{"compound": "Ga2Zn2O5", "space_group": "R3m", "system": "(10-10) biaxial strain, ε = -3%", "method": "HSE06 hybrid DFT", "relative change in the (10-10) interplanar spacing [%]": 3.711}